1. single gas-phase pair of neutral Kr and Rb atoms, lowest-energy electronic solution found, vs. two non-interacting atoms: scalar-relativistic r2SCAN (remark: not checked against measurements) interaction energy at a separation of 2.2 Å 4.212 eV, interaction energy at a separation of 2.4 Å 2.195 eV, interaction energy at a separation of 2.6 Å 1.130 eV, interaction energy at a separation of 2.8 Å 0.580 eV, interaction energy at a separation of 3 Å 0.299 eV, interaction energy at a separation of 3.25 Å 0.136 eV
2. single gas-phase pair of neutral Se and Cd atoms, lowest-energy electronic solution found, vs. two non-interacting atoms: scalar-relativistic ωB97M-V (remark: not checked against measurements) interaction energy at a separation of 0.3 Å 9892.3 eV, interaction energy at a separation of 0.35 Å 6666.4 eV, interaction energy at a separation of 0.4 Å 4718.5 eV, interaction energy at a separation of 0.45 Å 3341.3 eV, interaction energy at a separation of 0.5 Å 2385.9 eV, interaction energy at a separation of 0.6 Å 1320.7 eV
3. single gas-phase pair of neutral Rh and Pb atoms, lowest-energy electronic solution found, vs. two non-interacting atoms: scalar-relativistic LDA (remark: not checked against measurements; lacks spin-orbit coupling, which matters here) interaction energy at a separation of 1.1 Å 194.9 eV, interaction energy at a separation of 1.2 Å 126.2 eV, interaction energy at a separation of 1.3 Å 81.23 eV, interaction energy at a separation of 1.4 Å 51.42 eV, interaction energy at a separation of 1.5 Å 31.32 eV, interaction energy at a separation of 1.6 Å 18.17 eV
4. single gas-phase pair of neutral As and Sn atoms, lowest-energy electronic solution found, vs. two non-interacting atoms: scalar-relativistic ωB97M-V (remark: not checked against measurements) interaction energy at a separation of 1.3 Å 47.54 eV, interaction energy at a separation of 1.4 Å 30.52 eV, interaction energy at a separation of 1.5 Å 19.18 eV, interaction energy at a separation of 1.6 Å 11.53 eV, interaction energy at a separation of 1.8 Å 2.902 eV, interaction energy at a separation of 2 Å -0.755 eV
5. single gas-phase pair of neutral Ru and Pt atoms, lowest-energy electronic solution found, vs. two non-interacting atoms: scalar-relativistic CCSD(T) (remark: not checked against measurements; lacks spin-orbit coupling, which matters here) interaction energy at a separation of 1.8 Å 1.822 eV, interaction energy at a separation of 2 Å -2.103 eV
6. an isolated pair of neutral Zn and Kr atoms, lowest electronic state found, relative to the separate atoms: scalar-relativistic r2SCAN (remark: not checked against measurements) interaction energy at a separation of 1.2 Å 51.74 eV, interaction energy at a separation of 1.3 Å 34.86 eV, interaction energy at a separation of 1.4 Å 23.72 eV, interaction energy at a separation of 1.5 Å 16.31 eV, interaction energy at a separation of 1.6 Å 11.35 eV, interaction energy at a separation of 1.8 Å 5.745 eV
7. an isolated pair of neutral H and Rb atoms, lowest electronic state found, relative to the separate atoms: scalar-relativistic r2SCAN (remark: not checked against measurements) interaction energy at a separation of 1.2 Å 5.594 eV, interaction energy at a separation of 1.3 Å 3.654 eV, interaction energy at a separation of 1.4 Å 2.191 eV, interaction energy at a separation of 1.5 Å 1.076 eV, interaction energy at a separation of 1.6 Å 0.228 eV, interaction energy at a separation of 1.8 Å -0.886 eV
8. single gas-phase pair of neutral O and Tl atoms, lowest-energy electronic solution found, vs. two non-interacting atoms: scalar-relativistic LDA (remark: not checked against measurements; lacks spin-orbit coupling, which matters here) interaction energy at a separation of 1.4 Å 4.846 eV, interaction energy at a separation of 1.5 Å 0.490 eV, interaction energy at a separation of 1.6 Å -2.053 eV, interaction energy at a separation of 1.8 Å -4.146 eV
9. single gas-phase pair of neutral Mo and Ba atoms, lowest-energy electronic solution found, vs. two non-interacting atoms: scalar-relativistic MP2 (remark: not checked against measurements; less sure, as one determinant describes the pair poorly) interaction energy at a separation of 2 Å 1.873 eV, interaction energy at a separation of 2.2 Å 0.803 eV, interaction energy at a separation of 2.4 Å 0.836 eV
10. an isolated pair of neutral Ar and Hg atoms, lowest electronic state found, relative to the separate atoms: scalar-relativistic CCSD(T) (remark: not checked against measurements) interaction energy at a separation of 1 Å 163.6 eV, interaction energy at a separation of 1.1 Å 108.5 eV, interaction energy at a separation of 1.2 Å 73.46 eV, interaction energy at a separation of 1.3 Å 50.40 eV, interaction energy at a separation of 1.4 Å 34.91 eV, interaction energy at a separation of 1.5 Å 24.39 eV
11. single gas-phase pair of neutral Rb and Sb atoms, lowest-energy electronic solution found, vs. two non-interacting atoms: scalar-relativistic LDA (remark: not checked against measurements) interaction energy at a separation of 0.7 Å 950.0 eV, interaction energy at a separation of 0.8 Å 575.5 eV, interaction energy at a separation of 0.9 Å 357.8 eV, interaction energy at a separation of 1 Å 231.5 eV, interaction energy at a separation of 1.1 Å 154.8 eV, interaction energy at a separation of 1.2 Å 105.6 eV
12. an isolated pair of neutral C and Ni atoms, lowest electronic state found, relative to the separate atoms: scalar-relativistic MP2 (remark: not checked against measurements) interaction energy at a separation of 0.1 Å 11827.8 eV, interaction energy at a separation of 0.125 Å 8222.3 eV, interaction energy at a separation of 0.15 Å 5966.3 eV, interaction energy at a separation of 0.2 Å 3390.2 eV, interaction energy at a separation of 0.25 Å 2081.3 eV, interaction energy at a separation of 0.3 Å 1365.5 eV